{"compound": "gaseous AlMe2(PH3)⁻", "system": "singlet, in loosely held pieces, anion of: dimethyl(phosphine)aluminium", "method": "ωB97X-D3(BJ)", "minimum Al-C distance [Å]": 2.044, "Al–P interatomic distance [Å]": 4.772}